{"compound": "amorphous InGaZnO4 of low density (4.75 g/cm³)", "system": "In atom (bonded to 4 O at 2.05 to 2.10 Å), defect-free, quenched sample 8", "method": "r2SCAN with semicore states", "remark": "such values missed their lab check, which had only other elements; a learned potential made the glass; the sign means little, as η is near 1", "¹¹⁵In quadrupolar coupling constant C_Q [MHz]": 154}
{"compound": "amorphous In-Ga-Zn-O (In:Ga:Zn = 4:1:1)", "system": "In atom (bonded to 5 O at 2.07 to 2.17 Å), defect-free, quenched sample 4", "method": "r2SCAN with semicore states", "remark": "such values missed their lab check, which had only other elements; a learned potential made the glass", "¹¹⁵In quadrupolar coupling constant C_Q [MHz]": -219}
{"compound": "amorphous In-Ga-Zn-O (In:Ga:Zn = 3:1:1)", "system": "In atom (bonded to 6 O; to 5 O without the defect; 3.44 Å from the defect) at an O vacancy (charge 0; the missing O was bonded to 2 In and 1 Zn; nearest metals In at 1.7 Å, Zn at 1.8 Å, In at 1.9 Å, In at 3.3 Å and Zn at 3.3 Å)", "method": "HSE06 on r2SCAN geometries", "remark": "such values missed their lab check, which had only other elements; a learned potential made the glass; it may ionize in a larger cell; includes a lasting rearrangement of the glass; the sign means little, as η is near 1", "¹¹⁵In quadrupolar coupling constant C_Q [MHz]": -198}
{"compound": "amorphous In-Ga oxide (In:Ga = 1:1)", "system": "In atom (bonded to 6 O at 2.11 to 2.44 Å), defect-free, quenched sample 4", "method": "LAK on r2SCAN geometries", "remark": "such values missed their lab check, which had only other elements; a learned potential made the glass", "¹¹⁵In quadrupolar coupling constant C_Q [MHz]": 209}
{"compound": "amorphous In-Ga-Zn-O (In:Ga:Zn = 3:2:1)", "system": "In atom (bonded to 6 O and 1 H; to 6 O without the defect; 2.27 Å from the defect) at an O vacancy holding one H (charge +1; as H on metal; the missing O was bonded to 2 In and 2 Ga; nearest metals In at 2.0 Å, Ga at 2.3 Å, In at 2.3 Å, Ga at 2.4 Å and In at 2.9 Å)", "method": "DFT-r2SCAN", "remark": "such values missed their lab check, which had only other elements; a learned potential made the glass", "¹¹⁵In quadrupolar coupling constant C_Q [MHz]": 163, "quadrupole asymmetry parameter η": 0.30}
{"compound": "amorphous In-Ga-Zn-O (In:Ga:Zn = 1:2:1)", "system": "In atom (bonded to 6 O; 3.45 Å from the defect) at interstitial H (charge -1; as H on metal; nearest metals Ga at 1.6 Å, Zn at 2.1 Å, Ga at 2.7 Å, Ga at 3.1 Å and Ga at 3.2 Å)", "method": "HSE06 on r2SCAN geometries", "remark": "such values missed their lab check, which had only other elements; a learned potential made the glass; usually not the lowest form at this charge; includes a lasting rearrangement of the glass", "¹¹⁵In quadrupolar coupling constant C_Q [MHz]": 258}
{"compound": "amorphous In-Ga-Zn-O (In:Ga:Zn = 5:1:3)", "system": "In atom (bonded to 5 O at 2.02 to 2.20 Å), defect-free, quenched sample 3", "method": "DFT-r2SCAN", "remark": "such values missed their lab check, which had only other elements; a learned potential made the glass", "¹¹⁵In quadrupolar coupling constant C_Q [MHz]": -173, "quadrupole asymmetry parameter η": 0.74}
{"compound": "amorphous In-Ga-Zn oxide (In:Ga:Zn = 10:1:1)", "system": "In atom (bonded to 5 O at 2.06 to 2.21 Å) (the highest in coupling of 3 such), defect-free, quenched sample 1", "method": "HSE06 on r2SCAN geometries", "remark": "such values missed their lab check, which had only other elements; a learned potential made the glass; the sign means little, as η is near 1", "¹¹⁵In quadrupolar coupling constant C_Q [MHz]": 272}